Simulation summary

PdSeS (P2₁/c), +0.5% uniaxial strain along [001] by rVV10 (remark: without LO-TO splitting) → top optical phonon 400 cm-1
SnI2, sheet by DFT-HSE06 → electron affinity 3.79 eV